Simulation summary

| Crystal | Symmetry | Theory | Result |
|---|---|---|---|
| NpAuO$_{5}$ | C2/m, #12 | r2SCAN + spin-orbit coupling | SOC-induced valence-band spin splitting 0.00 meV; valence-band linear Rashba/Dresselhaus spin-splitting coefficient 0.00 eV Å; SOC-induced conduction-band spin splitting 0.00 meV; conduction-band spin-splitting constant α 0.00 eV Å |
| Tl$_{2}$KF$_{7}$ | Cmmm, #65 | r2SCAN + spin-orbit coupling | SOC-induced valence-band spin splitting 0.00 meV; valence-band linear Rashba/Dresselhaus spin-splitting coefficient 0.00 eV Å; SOC-induced conduction-band spin splitting 0.00 meV; conduction-band spin-splitting constant α 0.00 eV Å |
| La3InSe6 | Cmc21 | r2SCAN + spin-orbit coupling | SOC-induced valence-band spin splitting 0.00 meV; valence-band linear Rashba/Dresselhaus spin-splitting coefficient 0.05 eV Å; SOC-induced conduction-band spin splitting 1 meV |
| C$_{14}$H$_{14}$B$_{2}$N$_{2}$O$_{12}$Pt | P$\bar{1}$, #2 | r2SCAN + spin-orbit coupling | SOC-induced valence-band spin splitting 0.00 meV; valence-band linear Rashba/Dresselhaus spin-splitting coefficient 0.00 eV Å; SOC-induced conduction-band spin splitting 0.00 meV; conduction-band spin-splitting constant α 0.00 eV Å |